First-principles data

ordered CaMgSn0.5Ge0.5 in Imma | HSE06 | G_VRH 33.70 GPa | Hill-averaged Young's modulus 80.78 GPa | maximum zone-centre vibrational frequency of the computational cell 292.5 cm-1 | excess enthalpy over a mechanical mixture of P4/nmm CaMgSn and P4/nmm CaMgGe 13.57 meV atom⁻¹ | VRH Poisson's ratio 0.199 | polycrystalline longitudinal sound velocity 5.106 km/s
Ga2CuPd4Sc in P4/mmm | PBEsol | formation energy -0.67 eV atom⁻¹
In6WO12 in R-3, +1.5% biaxial strain in the (0001) plane | HSE06 | calculated minimum direct band gap 3.661 eV
MgSi in Pnma | PBEsol | atomic volume 18.7 Å³/atom
Zn3PbS4 in P-43m | PET-OMat-S (machine-learned potential) | atomic volume 23.8 Å³/atom
KB2NbO6 in R-3 | TASK | calculated minimum direct band gap 3.728 eV
ZrHfN2Se in C2/m | HSE06 | calculated VBM–CBM gap 1.27 eV
zircon-type hafnium orthosilicate, at a pressure of 5 GPa | LDA | calculated minimum direct band gap 5.837 eV
L12 Ir3V, ε_[001] = +1.5%, uniaxial | r2SCAN | average DOS within approximately ±0.2 eV of the Fermi level 0.491 states/eV per atom | mean Fermi velocity ⟨vF⟩ 5.152 10⁵ m/s | E_strain 3.967 meV atom⁻¹ | applied uniaxial stress (σ > 0 for tension) 6.243 GPa
Hf3Zn in Pm-3m | PET-OMat-S (machine-learned potential) | G_VRH 58.78 GPa | Hill-averaged Young's modulus 148.7 GPa | elastic tensor component C11 166.6 GPa | elastic tensor component C12 74.60 GPa | elastic tensor component C44 69.27 GPa | VRH Poisson's ratio 0.265
SnMnLi2Se4 in I-4 | BLYP (remark: doubtful) | hole effective mass mh* harmonically averaged over directions 1.322 m0
SnMnZn in P4/nmm | TM (remark: not the ground state) | average DOS within approximately ±0.2 eV of the Fermi level 0.640 states/eV per atom | spin polarization around the Fermi energy -26.48 % | maximum site-projected spin moment 3.236 μ_B